DFT results

Compound & Theory & Remark & Reaction energy for separately adsorbed reactants and products [eV] \\
\hline
*SiClCH3 → *CH3 + *SiCl on the Si-terminated (112) facet of tetragonal-phase WSi2 & RPBE//rev-vdW-DF2 & not checked against measurements & -0.23 \\
AlH3F* + TiF3* -> TiHF3* + AlH2F* on Al-terminated Al3Ti (110) & RPBE//rev-vdW-DF2 & this method puts whole depositions too far uphill & -0.66 \\
SiH2F2* dissociation to SiHF2* and H* on NiSi(010) with mixed Ni/Si termination (indexed with b < a < c) & r2SCAN+rVV10//rev-vdW-DF2 & not checked against measurements & -0.58 \\
decomposition of CH3NCH2* into CH3NCH* and H* over Si/Ti-terminated TiSi2(131) in the C54 phase (lattice constants ordered a < b < c) & rev-vdW-DF2 & not checked against measurements & 0.11 \\